Computed values

crystal	space group	system	theory	remark	result
quartz (O2Si)	P3_221	carbon-for-silicon substitution complexed with the oxygen self-interstitial, charge +1, C1 symmetry, atom: the defect's C, with 3 O as neighbours	r2SCAN	-	ωE (stiffest axis, all other atoms clamped) 1308 1/cm; Einstein-oscillator wavenumber ν̃_E for one atom vibrating along its second-stiffest axis in an otherwise rigid lattice 1274 1/cm; Einstein wavenumber along the softest principal axis (all other atoms fixed) 663 1/cm
bond cleavage in Ta(NH2)F3* yielding Ta(NH)F3* + H* on ε-TaN(10-11) terminated by N atoms	-	-	rev-vdW-DF2	this method missed its lab check	energy barrier for the surface reaction from the adsorbed initial state 1.07 eV
gas-phase dissociative ionization e⁻ + ZnMeBr → ZnBr + CH3⁺ + 2 e⁻	-	-	PBE0-D3(BJ)//ωB97X-D3(BJ)	not checked against measurements	thermodynamic energy threshold E_thr at 0 K 13.03 eV
aqueous reaction Zn(OH)(H2O)2-OSn(OH)3 + H3PO4 (Zn-O scission, cluster model of In, Ga, Zn or Sn oxide, e.g. IGZO, ITO)	-	3 additional explicit H₂O, etchant at 1 mol L⁻¹, path starting with binding of the new group at the metal center	ωB97M-V/SMD//B3LYP-D4	this method missed its lab check; includes the metal's uptake of water; the metal may hold too few waters; forms with a further bridge, which can be much lower, were left out	Gibbs free energy of the reactant complex relative to the separated reactants at 25 °C -108.7 kJ/mol; Gibbs free energy of the first transition state (Zn-O bond formation) relative to the separated reactants at 25 °C -101.5 kJ/mol; G(intermediate) − G(separated reactants) at 25 °C (bond intact, new non-aqua ligand on the metal) -117.4 kJ/mol; G(TS2) − G(separated reactants) for the Zn–O bond-breaking step at 25 °C -103.3 kJ/mol; product-complex free energy at 25 °C, referenced to the free reactants -107.3 kJ/mol